DFT results

Compound	System	Functional	Remark	A_iso(⁶⁹Ga) [MHz]	b(⁶⁹Ga) (axial hf term, A∥ = a + 2b) [MHz]
hexagonal GaN	complex of a scandium-for-gallium substitution and a nitrogen vacancy (ScGa–VN), charge +2, spin 1/2, about Cs symmetry, nucleus: Ga with 4 N at 1.92 to 1.98 Å, 6.35 Å from the atom with the most spin, mean of 2 alike	DD-PBE0 on HSE06 geometries	rough, as it's sensitive to the k-mesh; the isotropic part lacks core polarization	20.9	1.45